Relaxed structures from a DFT study of the aqueous equilibrium [Cr(H2PO4)(H2O)5]²⁺ + H2PO4⁻ ⇌ [Cr(H2PO4)2(H2O)4]⁺ + H2O; ligand, in any protonation state: phosphate

They can include metastable forms and fragments. Learned potentials proposed many of the starting structures.

A dissolved species (1 Cr, 12 H, 12 O and 2 P atoms, charge +1, quartet), relaxed in B3LYP-D4 in a continuum of water:
27
pbc="F F F"
Cr -0.471 -0.838 -0.504
O -1.161 0.887 0.008
P -0.515 2.276 0.119
O -0.465 2.699 1.63
O -1.516 3.371 -0.429
O 0.832 2.315 -0.556
O 0.935 -0.916 0.801
P 1.72 -0.014 1.756
O 2.661 0.928 0.892
O 2.74 -0.918 2.559
O 0.896 0.757 2.735
O -1.937 -0.903 -1.912
O 0.084 -2.669 -1.224
O -1.689 -1.797 0.797
O 0.786 -0.009 -1.837
H -1.455 -1.685 1.736
H -2.291 -1.775 -2.16
H 0.957 0.935 -1.556
H -0.042 -3.419 -0.616
H -1.623 3.381 -1.397
H 3.281 -1.521 2.018
H -2.7 -0.315 -1.774
H 0.446 0.027 -2.748
H -2.642 -1.609 0.725
H 1.001 -2.731 -1.545
H 2.135 1.533 0.301
H 0.036 2.012 2.18

A dissolved species (1 Cr, 12 H, 12 O and 2 P atoms, charge +1, quartet), relaxed in B3LYP-D4 in a continuum of water:
27
pbc="F F F"
Cr -0.657 0.743 0.358
O 1.115 -0.031 0.381
P 1.698 -1.07 1.361
O 1.424 -2.494 0.73
O 1.209 -0.921 2.76
O 3.277 -0.92 1.372
O -0.811 0.315 -1.533
P -0.166 -0.935 -2.15
O -0.791 -1.2 -3.573
O 1.355 -0.61 -2.48
O -0.322 -2.174 -1.319
O -0.581 1.044 2.364
O -2.487 1.608 0.315
O 0.183 2.551 0.03
O -1.5 -1.036 0.814
H -0.229 3.111 -0.651
H 0.053 0.372 2.748
H -1.304 -1.691 0.096
H -2.653 2.346 0.928
H -0.758 -0.457 -4.201
H 1.137 2.536 -0.164
H 3.722 -1.106 0.526
H -0.265 1.919 2.647
H -2.464 -1.019 0.944
H 1.832 -0.288 -1.69
H -2.825 1.883 -0.555
H 0.808 -2.476 -0.058

A dissolved species with 12 outer waters (1 Cr, 36 H, 24 O and 2 P atoms, charge +1, quartet), relaxed in B3LYP-D4 in a continuum of water:
63
pbc="F F F"
Cr -0.665 -0.158 -0.278
O 0.834 -1.279 0.21
P 0.983 -2.402 1.235
O 0.405 -3.724 0.581
O 0.318 -2.122 2.557
O 2.514 -2.634 1.485
O -0.432 -0.64 -2.168
P -0.024 -2.023 -2.701
O -0.676 -2.214 -4.141
O 1.526 -2.03 -2.935
O -0.5 -3.179 -1.871
O -1.048 0.235 1.674
O -2.173 1.084 -0.777
O 0.72 1.294 -0.45
O -1.938 -1.692 -0.066
H 0.455 2.16 -0.877
H -0.61 -0.447 2.231
H -1.75 -2.402 -0.718
H -2.183 1.95 -0.281
H -0.412 -1.553 -4.805
H 1.221 1.492 0.393
H 3.141 -2.381 0.716
H -0.816 1.137 2.045
H -2.928 -1.509 -0.044
H 2.029 -1.226 -2.543
H -2.112 1.337 -1.738
H 0.105 -3.589 -0.368
O 2.014 1.772 1.825
H 2.901 2.161 1.803
H 2.037 1.041 2.502
O -4.492 -1.247 0.267
H -4.329 -0.975 1.209
H -4.808 -0.446 -0.18
O 4.128 -1.906 -0.384
H 3.681 -1.204 -0.919
H 4.312 -2.623 -1.01
O -3.602 -0.625 2.759
H -3.177 -1.488 2.989
H -2.85 -0.111 2.407
O -1.488 1.703 -3.313
H -0.92 2.414 -2.949
H -0.949 0.891 -3.23
O -0.131 3.516 -1.612
H 0.46 4.281 -1.684
H -0.81 3.749 -0.937
O 4.005 1.55 -3.693
H 4.46 2.309 -3.295
H 3.388 1.944 -4.33
O -1.966 3.465 0.413
H -2.732 4.008 0.654
H -1.455 3.308 1.244
O 2.768 -0.049 -1.88
H 3.205 0.563 -2.525
H 2.086 0.475 -1.405
O 1.901 -0.143 3.736
H 1.319 -0.876 3.428
H 1.446 0.233 4.505
O -2.196 -2.959 3.275
H -2.466 -3.655 2.657
H -1.286 -2.704 2.985
O -0.431 2.666 2.512
H 0.543 2.586 2.359
H -0.55 2.89 3.447
